At the r2SCAN meta-GGA level, PuCo2Si2 (space group Fmmm) (+2.25% uniaxial strain along [100], other dimensions held) shows a density of states N(E) averaged over approximately EF ± 0.4 eV of 0.775 states/eV per atom, an electron spin polarization in an energy window around EF of -3.34 % and a maximum local spin moment of 4.927 Bohr magnetons.